crystal  space group  system  method  remark  result  lab value
Cr$_3$TiW$_2$  Amm2  -  r2SCAN  -  computed bandgap 0.00 eV  -
1T-HfS2  P-3m1  at 8 GPa  GW (G₀W₀@PBE)  -  computed bandgap 1.13 eV  HfS2 (P-3m1) at ambient pressure: band gap 2.0 eV (indirect)
CPb$_5$SiSn  I-4  -  PET-OMat-S (machine-learned potential)  -  modulus of rigidity (Hill average) 14.20 GPa; polycrystalline Young's modulus (Hill) 38.00 GPa; c$_{11}$ 51.99 GPa; c$_{12}$ 34.84 GPa; c$_{13}$ 32.25 GPa; c$_{33}$ 50.24 GPa  -
FeIrP$_2$Sr  I-4m2  -  PBEsol  -  formation energy -0.89 eV atom⁻¹  -
Br$_4$Ca$_2$Cl$_2$KNa  Amm2  -  TPSSh  -  computed bandgap 5.54 eV  -
In3AlS6  Cm  +3.6% shear strain between [100] and [010]  HSE06+D3(BJ)  doubtful: the cells may differ in a second way, such as a distortion that only some of them made, so their differences needn't come from the stated change  computed bandgap 1.57 eV  -
ordered Sc$_{0.5}$Ga$_{0.5}$N  P4/nmm  -  HSE06  -  computed bandgap 1.48 eV  -
ordered Ba$_{0.5}$Ca$_{0.5}$S  P6$_3$/mmc  -  HISS  without LO-TO splitting  highest phonon wavenumber at q = 0 (without LO–TO splitting) 320 cm^-1  -
CoNb$_{10}$Rh  C2/m  -  PBEsol  -  mean atomic volume 16.5 Å³/atom  -
AlC$_2$Mo$_2$Nb  P6$_3$/mmc  -  r2SCAN  -  formation energy -0.37 eV atom⁻¹  -
MgSe$_3$Zn$_2$  P31m  -  HSE06  -  computed E$_g$ (direct) 2.698 eV  -
Cu$_2$HgPbS$_4$  I-42m  -  vdW-DF-C09  without LO-TO splitting  highest phonon wavenumber at q = 0 (without LO–TO splitting) 298 cm^-1  -